Simulation summary

crystal & space group & case & method & result \\
\hline
cubic ZrC & - & - & GGA-PBEsol & magnetic moment 0.00 μB/atom \\
LiRu$_{7}$N (100) & Cmc2$_{1}$ & - & r²SCAN & E$_{surf}$ 1.07 J m-2 \\
CaCu$_{3}$O$_{4}$ & Pm$\bar{3}$n & temperature: 300 & Boltzmann equation in PET-MAD, on a structure that the potential relaxed and DFT didn't & off-diagonal share of the lattice thermal conductivity at 300 K in an MLIP-based BTE calculation 5.46 %; four-phonon scattering fraction for heat-carrying phonons at 300 K (BTE, MLIP) 4.5 %; thermal-conductivity-weighted median phonon mean free path at 300 K from the BTE with a machine-learning interatomic potential 30.6 nm; aa component of the lattice thermal conductivity tensor at 300 K (phonon Boltzmann equation, ML interatomic potential) 11.55 W/(m·K); κ$_{lat}$ along the b axis at 300 K from the phonon Boltzmann equation with a machine-learned potential 11.55 W/(m·K); lattice thermal conductivity along the c axis at 300 K (BTE, MLIP) 11.55 W/(m·K) \\
CuTa$_{2}$O$_{6}$ & P2$_{1}$/c & - & r²SCAN & mass per unit volume 8.43 g/cm^3; E$_{compound}$ − E$_{competing}$ phases 27 meV/atom; E$_{coh}$ 6.64 eV per atom \\